Simulation summary

## the second transition state in the aqueous cleavage of the Si-C bond of SiF3-C2H5 (a cluster model of a low-k film, as made or after a plasma) by OH⁻, 3 further explicit waters, etchant at 1 mol/L, associative path; at this point: Si-O forms, Si-C breaks and H transfer
B3LYP-D4/C-PCM results
Si–C distance to the leaving group: 2.210 Å
imaginary frequency magnitude: 1481 cm^-1
r(Si–O, forming): 1.872 Å
bond angle between the attacking and departing groups: 78 degrees

## SiGe model cluster Si(OH)3-Ge(SiH3)3 at the first transition state of its silicon–germanium bond cleavage by HF in aqueous medium, 3 further explicit waters, etchant at 1 mol/L, associative path; at this point: Si-F forms
ωB97M-V/SMD//B3LYP-D4 results
Wiberg bond order between the central Si and the leaving Ge: 0.84
IAO partial charge of the central Si: 1.61 e
leaving-germanium IAO charge: -0.37 e
Wiberg bond order (WBO) of the forming silicon–fluorine bond: 0.20

## product complex of the gas-phase protolysis NiCp(NO) + HI → NiI(NO) + CpH, spin multiplicity 1
ωB97M-V//ωB97X-D3(BJ) results
remark: not checked against measurements; spin-contaminated
relative enthalpy ΔH at 298 K (isolated reactants taken as zero): -37.1 kJ/mol

## alpha-germanium, P-vacancy complex (Vac_Ge–P_Ge), net magnetization 1 μB (q = 0), 0 μB (q = -1)
HISS results
remark: the spin is unsure; a lower electronic state was found; from an extrapolated curve; such barriers missed their lab check, and real ones can be far lower
classical hole capture barrier at charge -1 from the configuration coordinate diagram: 0.08 eV

## β-Si3N4(10-10) surface terminated with 4.5 NH2 and 4.5 NH per nm², band of the rock of NH2 bonded to Si (6 modes per cell) at the reacting site before the step N-H* + HfCl4 → N-HfCl3* + HCl, in-plane cell area of 1.3 nm²
r²SCAN+rVV10 results
remark: such values missed their lab check in r2SCAN+rVV10
harmonic wave number of the lowest-energy mode in the band: 926 cm^-1
harmonic frequency ω of the band's highest-frequency mode: 943 cm^-1

## polar orthorhombic hafnium dioxide (Pca2_1, orthorhombic), F-C pair (F_O–C_O), charge +2, spin 1/2, on the O site with 3 Hf at a mean 2.10 Å and the O site with 3 Hf at a mean 2.10 Å, about C1 symmetry, nucleus: C with 1 O at 1.43 Å and 4 Hf at 2.17 to 2.85 Å, part of the defect and with the most spin
HSE06 results
remark: the electron may be partly the host's own
A(¹³C) principal value (smallest in magnitude): -21.8 MHz
intermediate-magnitude principal value of the ¹³C hyperfine tensor: -26.0 MHz
¹³C hyperfine tensor eigenvalue with the largest absolute value: 149 MHz
core-polarization correction to the ¹³C Fermi-contact hyperfine coupling: -64.3 MHz

## hydroxyl-terminated hexagonal La2O3(0001) with a surface OH density of 10.0 nm⁻², C atom (bonded to 3 H and C) of intact adsorbed acetic acid, areal coverage of 0.83 per square nanometer
r²SCAN+rVV10 results
remark: one of several forms of this termination; the surface is metastable, as it has a lower form; at best metastable, as a reacted form is lower; a bond of the surface opens
internuclear distance of the carbon-hydrogen bond: 1.09 Å
interatomic distance between bonded C atoms: 1.53 Å
height along the surface normal, measured from the adsorbate-free slab's topmost heavy atom: 2.2 Å

## bare InAs(110), etch step SF4(g) → 2 F (each on 1 In) + SF2 (on 1 As) (SF4 breaking its S-F bond), 1.57 nm² cell
rev-vdW-DF2//r²SCAN+rVV10 results
remark: not checked against measurements
energy of the product relative to the separated reactants: -1.44 eV

## alpha-quartz silicon dioxide (P3_221, trigonal), vacancy-P pair (Vac_Si–P_Si), total spin moment of 1 μB in the 0 charge state and 0 μB in the -1 charge state, with a metastable structure in the -1 charge state
DD-r²SCAN results
remark: such values missed their lab check
Franck–Condon relaxation energy in charge state 0 after a vertical transition from charge state -1: 2.23 eV
Franck–Condon relaxation energy in charge state -1 after a vertical transition from charge state 0: 2.36 eV

## ZB gallium(III) arsenide, Mn substitutional on Ga, charge 0, spin 2, about C3v symmetry, nucleus: Ga with 4 As at 2.44 to 2.46 Å, 4.01 Å from the atom with the most spin, mean of 3 alike
r²SCAN on HSE06 geometries results
spin-up minus spin-down electron count in the atom's Voronoi cell: 0.010 electrons

## wurtzite AlN (P63mc), Si on Al's site next to Zr on Al's site, charge 0, spin 1, about C1 symmetry, nucleus: Al with 4 N at 1.84 to 1.91 Å, 3.19 Å from the atom with the most spin
HSE06 results
remark: the isotropic part lacks core polarization
smallest-magnitude principal component of A(²⁷Al): 5.18 MHz
intermediate-magnitude principal component of A(²⁷Al): 6.09 MHz
aluminum-27 A-tensor principal value with the largest magnitude: 7.04 MHz

## (100) silicon with a 2×1 dimer reconstruction and every dimer atom singly F-terminated, etch step (*Si)2SnF2 → the surface without it + SnF2(g) (SnF2 leaving; once the site has reacted with 1 F2; Sn in place of the reacting Si atom), simulation cell of 1.18 nm²
r²SCAN+rVV10 results
remark: the saddle covers only a later part of the step; the saddle may be that of another motion
Sn-Si distance at the TS (shorter of the two bonds cleaved): 3.86 Å
Sn···Si distance in the TS, longer of the two bonds that break: 4.86 Å

## CH4 on the clean zb-ZnS(110) surface, molecular adsorption, coverage 0.82 nm⁻²
r²SCAN+rVV10 results
remark: this method missed its lab check
adsorption energy E_ads (negative = exothermic): -0.22 eV

## reaction Rh(EtCp)(cod)* + H* → Rh(cod)* + EtCpH* on Rh(100), EtCpH: 1-ethylcyclopentadiene, cod: 1,5-cyclooctadiene
harmonic transition-state theory on r²SCAN+rVV10//rev-vdW-DF2 results
remark: the same calculation in rev-vdW-DF2 missed its lab check on barriers; an adsorbed state has a lower form, perhaps behind a barrier; may include the slab's own magnetism; the program warned about an electronic state; only an estimate, as no saddle converged
log10 of the forward rate constant in s⁻¹ at 200 °C, per site at unit coverages: 3.5
log10 of the forward rate constant in s⁻¹ at 300 °C, per site at unit coverages: 5.1
log10 of the forward rate constant in s⁻¹ at 400 °C, per site at unit coverages: 6.2

## Ga dangling bond with three N back-bonds plus an added S atom near the interface between SiO2 and the polar faces of GaN, Ga-face GaN(0001)/SiO2, interface no. 1, 0.7 Å on the GaN side
r²SCAN results
remark: one site in one model; the site was built around H, so may be tight; a lower structure may be missing; the passivant also bonds to other atoms; not checked against measurements
energy gain on capture of a free S atom (positive if bound) without change of the charge state +1: 2.86 eV
energy gain on capture of a free S atom (positive if bound) without change of the charge state 0: 3.70 eV
energy gain on capture of a free S atom (positive if bound) without change of the charge state -1: 5.64 eV
binding energy of S in the p-type limit (E_F at the GaN VBM, free-atom reference, positive if bound): 2.86 eV
S binding energy E_b (free-atom reference, positive if bound, E_F at GaN midgap): 2.86 eV
binding energy with respect to free atomic sulfur for a Fermi level at the GaN conduction-band edge (positive means favourable): 4.94 eV

## α-Al2O3 (R-3c), Li on Al's site, charge -1, spin 1/2, about C1 symmetry, nucleus: O with 3 Al at 1.87 to 2.01 Å, with the most spin
r²SCAN on HSE06 geometries results
C_Q(¹⁷O): -10.8 MHz
spin-up minus spin-down electron count in the atom's Voronoi cell: 0.671 electrons

## surface reaction SiH3Cl* → SiH2Cl* + H* on CoSi (100), Co/Si-terminated, carrying 1.9 Cp per nm² beforehand, in-plane cell area 1.56 nm²
r²SCAN+rVV10//rev-vdW-DF2 results
remark: not checked against measurements; it may split as it lands; the slab's lower magnetic state isn't used
energy change of the surface reaction, each species adsorbed on its own: -0.19 eV

## dissociation of adsorbed SiH3Cl into SiH2Cl* and H* on Si-terminated Mo3Si(110) bearing 3.7 PF3 per nm², in-plane cell area 1.35 nm²
r²SCAN+rVV10//rev-vdW-DF2 results
remark: the same calculation in rev-vdW-DF2 missed its lab check on clean surfaces' barriers; the layer rearranges into a higher form than its reference, and a lower one may exist
activation barrier relative to the adsorbed reactant: 0.27 eV
reverse barrier height, E_b,rev, from products at infinite separation on the surface: 0.32 eV
apparent activation barrier, referenced to the gas-phase reactant: -0.78 eV
transition-state destabilization relative to the clean surface, both energies referenced to the gas (positive = less stable): 0.71 eV

## Al substituting for Mo at the coincidence interface of tetragonal MoSi2(110) with β-Si3N4(0001), most stable site, one solute atom per 0.53 nm², matched at 3:1 surface cells, rotated by 29.9°, Si3N4 strained by 3.1% and 2.8%
r²SCAN results
remark: an idealized interface, with no sites tried inside the Si3N4
d_min(Al-Si) at the Al solute: 2.60 Å
d_min(Al-Mo) at the Al solute: 2.92 Å
d_min(Al-N) at the Al solute: 3.38 Å
Bader charge of the Al solute: 1.62 e
Voronoi polyhedral volume of the Al solute atom: 16.1 Å^3

## MoI4_ad on the Si termination of tetragonal MoSi2(112) already bearing I adatoms at an areal density of 5.6 nm⁻², in-plane cell area 1.24 nm²
rev-vdW-DF2 results
remark: the surface itself rearranges; an adsorbed state may be short-lived; the search may have missed a lower arrangement of the layer
longest Mo-I bond length in the adsorbate: 2.58 Å

## Cu2O (Pn-3m), Zn on Cu's site next to Zn on Cu's site, in its lowest form at each charge
HSE06 results
remark: the pair may not be bound; not checked against measurements
charge-state transition level (+/2+) referenced to the VBM: 0.70 eV
pressure dependence of the (+2/+1) level above E_V, d(E_T − E_V)/dP: 12 meV/GPa
pressure derivative of the (+2/+1) level depth below the conduction-band minimum: 12 meV/GPa

## orthorhombic phosphorus (Cmce, orthorhombic), black phosphorus structure, a < c < b, uniaxial tension along [010], other stresses relaxed
r²SCAN+rVV10 results
remark: this method missed its lab check; in r2SCAN+rVV10 an instability sets in before the peak
ideal strength in tension (first peak of the true stress vs. strain curve): 2.14 GPa
σ_ideal/E: 0.046

## reaction Ni(CH2CHCH2)(Cp)* → Ni(CH2CCH2)(Cp)* + H* on Ni-terminated δ-Ni2Si(100) (axes b < a < c) precovered with 3.8 Cl per nm², in-plane cell area 1.05 nm²
r²SCAN+rVV10//rev-vdW-DF2 results
remark: the same calculation in rev-vdW-DF2 missed its lab check on clean surfaces' barriers; the layer rearranges into a higher form than its reference, and a lower one may exist
activation barrier relative to the adsorbed reactant: 1.43 eV
apparent activation barrier, referenced to the gas-phase reactant: -1.30 eV
transition-state destabilization relative to the clean surface, both energies referenced to the gas (positive = less stable): 0.74 eV

## Zn segregated to a substitutional site at the Σ5 (310)[001] STGB in fcc Cu, GB area per Zn atom 0.20 nm², pulled perpendicular to the GB at 0 K with Poisson contraction suppressed, GBs spaced 12 Å apart in a 40-site bicrystal of minimum transverse size 3.6 Å
r²SCAN results
remark: not checked against measurements; too small to tell from the scatter between runs
change in ideal tensile strength relative to the clean grain boundary: -4.7 %

## amorphous ternary oxide containing indium and zinc in a mole ratio of 2 to 1, In atom (bonded to 6 O; to 5 O without the defect; 2.50 Å from the defect) at interstitial H (charge -1; as a hydroxyl; nearest metals Zn at 2.3 Å, In at 2.5 Å, In at 2.7 Å, In at 2.8 Å and In at 2.9 Å)
HSE06 on r²SCAN geometries results
remark: such values missed their lab check, which had only other elements; a learned potential made the glass; it may ionize in a larger cell; metals trap two of the electrons, and in HSE06 such forms are almost never as stable as charge +1; the sign means little, as η is near 1
¹¹⁵In quadrupolar coupling constant C_Q: 181 MHz

## reaction Ru(Me-amd)2(CO)2* → Ru(Me-amd)(CO)2* + Me-amd* on Ru/Si-terminated CsCl-type RuSi(110), Me-amd: N,N'-dimethylacetamidinate
rev-vdW-DF2 results
remark: this method puts whole depositions too far uphill
energy change of the surface reaction, each species adsorbed on its own: -2.64 eV

## amorphous Ga-Zn oxide (Ga:Zn = 1:2), O atom (bonded to 4 Zn; to 1 Ga and 3 Zn without the defect; 2.96 Å from the defect) at interstitial H (charge -1; as H on metal; nearest metals Ga at 1.5 Å, Ga at 2.6 Å, Zn at 2.9 Å, Zn at 3.0 Å and Ga at 3.1 Å)
r²SCAN results
remark: not checked against measurements; a learned potential made the glass; usually not the lowest form at this charge; includes a lasting rearrangement of the glass; without the cell's charged background, about 0.2 eV higher per unit of positive charge; with the core hole its sign may differ
O 1s BE shift (initial state only) vs. mean O BE of the defect-free film: -0.40 eV
initial-state O 1s core-level binding energy shift relative to the same atom in the defect-free structure: -0.98 eV

## baddeleyite (zirconium oxide), Ga-C pair (Ga_Zr–C_O), most stable geometry for each charge state
HSE06 results
remark: not checked against measurements
change in defect formation energy at -1.5% volumetric strain under hydrostatic deformation, charge state -3, Fermi level at the VBM: 194 meV
change in defect formation energy at +1.5% volumetric strain under hydrostatic deformation, charge state -3, Fermi level at the VBM: -140 meV
strain-induced shift in formation energy under -2% in-plane biaxial strain on (001), q = -3, E_F = E_VBM: 462 meV
strain-induced shift in formation energy under +2% in-plane biaxial strain on (001), q = -3, E_F = E_VBM: -380 meV
change in defect formation energy at -1% strain under uniaxial stress along [100], charge state -3, Fermi level at the VBM: 189 meV
change in defect formation energy at +1% strain under uniaxial stress along [100], charge state -3, Fermi level at the VBM: -186 meV

## rutile TiO2 with 3 P for Ti and 1 Li for Ti in 16 formula units, lowest arrangement found, stress-free, space group P1
LDA results
remark: not checked against measurements; the rutile cell can't hold a distortion that may lower it
calculated band-gap energy: 2.23 eV

## a shorted capacitor of polar (Pca21) ZrO2 (001) between Mo(110) electrodes, 8 cation planes thick, bcc Mo strained to fit the film, abrupt single-domain model, polarization counted from cubic fluorite, with 1 O added for each outermost cation at its top interface
TASK on r²SCAN+rVV10 geometries results
remark: not checked against measurements
Δ[(φ_n,top + φ_n,bottom)/2] between polarization states (up − down): -0.19 eV

## *HfBr2 + *H → *HfBr + *HBr over Si-terminated HfSi(210) (cell axes b < c < a)
r²SCAN+rVV10//rev-vdW-DF2 results
remark: this method puts whole depositions too far uphill
energy change of the surface reaction, each species adsorbed on its own: 2.72 eV

## AlH(ads) on NiAl(100) with Al termination
r²SCAN+rVV10//rev-vdW-DF2 results
remark: the same calculation in rev-vdW-DF2 missed its lab check
ΔE_form with Al(s) and H2(g) as reference states: -0.74 eV